| compound | space group | method | remark | result |
|---|---|---|---|---|
| H4Pa2Te3 | C2/m, monoclinic | r2SCAN shifted to the HSE06 gap | - | theoretical offset of the absorption onset above the band gap 0.22 eV; direct optical absorption onset E_onset at 10 μm⁻¹ 1.49 eV; direct-transition absorption coefficient α(589 nm) 41 per μm; ideal solar conversion efficiency of a 0.5 micron thick PV cell without phonon-assisted absorption 25.9 % |
| ErNa2Se4Y | P2/m, monoclinic | r2SCAN+rVV10 shifted to the HSE06 gap | 4f levels left out | theoretical offset of the absorption onset above the band gap 0.98 eV; direct optical absorption onset E_onset at 10 μm⁻¹ 3.71 eV; direct-transition absorption coefficient α(589 nm) 0.00 per μm; ideal solar conversion efficiency of a 0.5 micron thick PV cell without phonon-assisted absorption 0.6 % |
| Ba2MnPaS5 | Cmc21, orthorhombic | r2SCAN+rVV10 shifted to the HSE06 gap | - | theoretical offset of the absorption onset above the band gap 0.36 eV; direct optical absorption onset E_onset at 10 μm⁻¹ 4.25 eV; direct-transition absorption coefficient α(589 nm) 0.72 per μm; ideal solar conversion efficiency of a 0.5 micron thick PV cell without phonon-assisted absorption 17.2 % |
| Na2NpS4Sn | P2/m, monoclinic | r2SCAN shifted to the HSE06 gap | - | theoretical offset of the absorption onset above the band gap 0.16 eV; direct optical absorption onset E_onset at 10 μm⁻¹ 3.15 eV; direct-transition absorption coefficient α(589 nm) 3.5 per μm; ideal solar conversion efficiency of a 0.5 micron thick PV cell without phonon-assisted absorption 27.8 % |
| Ba4CdO12Ru3 | C2/m, monoclinic | r2SCAN shifted to the HSE06 gap | - | theoretical offset of the absorption onset above the band gap 0.06 eV; direct optical absorption onset E_onset at 10 μm⁻¹ 2.32 eV; ideal solar conversion efficiency of a 0.5 micron thick PV cell without phonon-assisted absorption 24.5 % |
| Li4PmTe8Tm3 | R-3m, rhombohedral | r2SCAN+rVV10 shifted to the HSE06 gap | 4f levels left out | theoretical offset of the absorption onset above the band gap 1.15 eV; direct optical absorption onset E_onset at 10 μm⁻¹ 2.87 eV; direct-transition absorption coefficient α(589 nm) 0.23 per μm; ideal solar conversion efficiency of a 0.5 micron thick PV cell without phonon-assisted absorption 9.5 % |
| As6Ca3UY2 | C2/m, monoclinic | r2SCAN+rVV10 shifted to the HSE06 gap | - | theoretical offset of the absorption onset above the band gap 0.03 eV; direct optical absorption onset E_onset at 10 μm⁻¹ 1.73 eV; direct-transition absorption coefficient α(589 nm) 29 per μm; ideal solar conversion efficiency of a 0.5 micron thick PV cell without phonon-assisted absorption 32.1 % |
| Br4TlV | C2/m, monoclinic | r2SCAN+U+rVV10 shifted to the HSE06 gap | - | theoretical offset of the absorption onset above the band gap 0.05 eV; direct optical absorption onset E_onset at 10 μm⁻¹ 2.53 eV; direct-transition absorption coefficient α(589 nm) 8.9 per μm; ideal solar conversion efficiency of a 0.5 micron thick PV cell without phonon-assisted absorption 22.1 % |